DFT results

At the r²SCAN level, SrAg2SiSe2S2 in C2 shows a VB1–VB2 splitting of 1.53 eV.

At the r2SCAN+rVV10 level, Cs2Zn(CO3)2 in R-3m shows a VB1–VB2 splitting of 0.23 eV.

According to r2SCAN+rVV10, Ag2InGaTe2Se2 in C2 has a VB1–VB2 splitting of 0.02 eV.

According to r2SCAN+rVV10, C21H48N3NaZn in P1 has a VB1–VB2 splitting of 0.49 eV.